Simulation summary

Crystal	Space group	Case	Theory	Remark	Result	experiment
zinc-blende AlAs	No. 216	(110) face, t_film = 16.1 Å	r2SCAN	-	ionization potential 5.6 eV	AlAs (F-43m): ionisation energy 6 eV
PbCoMn	No. 194	-	PET-OMat-S (machine-learned potential)	without LO-TO splitting	highest zone-center phonon frequency 211 cm⁻¹	-
9R-ZnS	-	(11-20) face, t_film = 7.5 Å	LDA	-	electron affinity 3.7 eV	ZnS (zincblende, F-43m): electron affinity 3.9 eV
Ga6N5P	P3m1	neutral N vacancy (site 1 of 5), 36-atom cell, from the pure elements	PET-OMat-S (machine-learned potential)	-	formation energy 3.1 eV	-
Pd	Fm-3m	(111) surface, 6.7 Å film	PBEsol	-	surface energy 1.7 J/m²	Pd (fcc, Fm-3m): mean surface energy 2.1 J/m²
Li2CSe3	No. 193	substitutional boron impurity at the carbon site, 16.7% B doping	PBE	doubtful	density of states within about 0.4 eV of the Fermi level 0.212 states/eV per atom	-
ordered Sc0.5In0.5N	No. 141	(001) face, t_film = 9.1 Å	PBEsol	-	ionization potential 3.9 eV	-
ZrSiS	No. 129	-	PBE	doubtful: it includes the strain energy of another functional's geometry	formation energy -1.2 eV per atom	-
tetragonal HfO2	-	(100) face, t_film = 8.9 Å	PBE	-	calculated band gap 3.3 eV	bulk HfO2 (monoclinic, P21/c): band gap 5.7 eV
BaSrTi2O6	R3m	-	PBE0	-	calculated widest gap near the Fermi level 4.374 eV; calculated gap between filled and empty levels 4.374 eV	Ba0.5Sr0.5TiO3 (alloy, Pm-3m): optical gap 3.05 eV (film, spin-coated at 5500 rpm on Si, annealed at 850 C, Tauc plot from reflectance)
rock-salt NaBr	Fm-3m	Te substituting for Br, 1 in 16	AM05	-	net spin moment of the cell 1 μB; largest spin moment on one atom 0.737 μB	-
Mg	No. 166	(0001) face, t_film = 20.8 Å	LDA	doubtful: it includes the strain energy of another functional's geometry	surface energy 0.6 J/m²	Mg (P63/mmc): mean surface energy 0.79 J/m²